ordered CrSeI0.5Br0.5 (#47) by r2SCAN+rVV10, averaged at 300 K → mean hole mass 0.54 mₑ
CaInI3 (Cmcm) by r2SCAN+rVV10, averaged at 300 K → mean hole mass 1.85 mₑ